First-principles data

crystal & space group & method & remark & formation energy [eV/atom] \\
\hline
Fe$_{2}$Co$_{3}$Si$_{3}$ & Amm2, no. 38 & PET-OMat-S (machine-learned potential) & - & -0.43 \\
BaAuGa & P2$_{1}$3, no. 198 & r²SCAN+SOC & doubtful: it includes the strain energy of another functional's geometry & -0.76 \\